We ran LAK on r²SCAN geometries on Mo-doped MgZnO₂ (Pmc2₁) with 3.12% of the Mg sites replaced by Mo (6.6×10²⁰ cm⁻³) (ordered alloy, periodic array of neutral dopants, at the undoped r2SCAN lattice, site symmetry 1, no spin-orbit coupling) (remark: not checked against measurements; another form is close in energy, and other methods may prefer it) and found that its Mo-projected weight of the conduction-band edge is 12 % and its minority-spin CBM minus majority-spin CBM is -0.044 eV.
When In₂O₃ in the Ia-3 structure with 3.12% substitution of In by Mo (9.5×10²⁰ cm⁻³) (dopants: neutral and periodic, site neighbors: 6 O, lattice: undoped r2SCAN, site symmetry: -3, SOC: off) is calculated with TASK on r²SCAN geometries (remark: not checked against measurements; another form is close in energy, and other methods may prefer it), the Mo-projected weight of the conduction-band edge is 5.8 % and the minority-spin CBM minus majority-spin CBM is -0.002 eV.